Simulation summary

According to HSE06, fluorine incorporated on the sulfur sublattice in β-LaS2 (site 4c at 0.1 0.25 0.66) has a transition level above valence band (+1/-1) of 1.00 eV and a transition level below conduction band (+1/-1) of 0.30 eV.
According to r2SCAN, a (1 0 0)-oriented Cu1 Ti1 W1 surface (No. 129) (top layer half a plane of Cu1 Ti1 W1, then Cu1 Ti1 W1) has an outer atoms move out from slab middle (Ti) of -0.12 Å, an outer atoms move out from slab middle (W) of -0.17 Å and an outer atoms move out from slab middle (Cu) of -0.11 Å.